DFT results

At the r2SCAN level, F segregated to the coincidence interface between Mo(110) and Ru(0001) (interface of 15:16 surface cells, lattices rotated 24.7° relative to each other, Ru strain components 3% and 0.9%, one Mo atom per 1.05 nm² replaced by the solute at 1.2 Å from the interface) (remark: not checked against measurements; an idealized interface, with no sites tried inside the Ru) shows a segregation energy relative to a substitutional site in bulk Mo (negative = favorable segregation) of -1.46 eV.
According to r2SCAN, Cu at the coincidence interface of Mo(110) with TiN(001) (most stable interstitial site, one solute atom per 0.84 nm², matched at 12:10 surface cells, rotated by 26.2°, TiN strained by -1.9% and -4.1%) (remark: not checked against measurements; an idealized interface, with no sites tried inside the TiN) has a segregation energy relative to a substitutional site in bulk Mo (negative = favorable segregation) of -1.23 eV.
According to r2SCAN, Ta segregated to the Σ3(110) twist grain boundary of bcc Mo (one segregated atom for every 0.84 nm² of boundary) (remark: this method missed its lab check) has a minimum segregation energy over all sites, relative to a substitutional site in bulk Mo (negative if bound) of 0.06 eV.
At the r2SCAN level, Zr at the coincidence interface of Mo(110) with Al-terminated α-Al2O3(0001) (most stable interstitial site, one solute atom per 0.77 nm², matched at 11:4 surface cells, rotated by 7.1°, Al2O3 strained by 2.4% and -3.9%) (remark: not checked against measurements; an idealized interface, with no sites tried inside the Al2O3; the cell's two interfaces act on each other across the thin layer) shows a segregation energy relative to a substitutional site in bulk Mo (negative = favorable segregation) of -1.08 eV.
According to r2SCAN, Si at the coincidence interface of Mo(110) with Si-terminated 3C-SiC(111) (substituting on the most compressed Mo site, one solute atom per 0.84 nm², matched at 6:5 surface cells, rotated by 19.5°, SiC strained by 2.3% and 0.2%) (remark: not checked against measurements; an idealized interface, with no sites tried inside the SiC) has a segregation energy relative to a substitutional site in bulk Mo (negative = favorable segregation) of -0.06 eV.
At the r2SCAN level, Mn at the coincidence interface of Mo(110) with O-terminated α-quartz SiO2(0001) (substituting on the most open Mo site, one solute atom per 1.19 nm², matched at 17:6 surface cells, rotated by 4.7°, SiO2 strained by -0.9% and -4.3%) (remark: not checked against measurements; an idealized interface, with no sites tried inside the SiO2; the partner has distorted) shows a segregation energy relative to a substitutional site in bulk Mo (negative = favorable segregation) of 0.06 eV.
At the PBEsol level, F at the Mo(110)/TaN(0001) coincidence interface with Ta-terminated WC-type TaN (areal solute density 1/1.05 nm⁻², commensurate 15:14 surface cells, θ = 0.4°, ε(TaN) = 1.4%, -0.7%) (remark: not checked against measurements; an idealized interface, with no sites tried inside the TaN) shows a minimum segregation energy over all sites, relative to a substitutional site in bulk Mo (negative if bound) of -1.62 eV.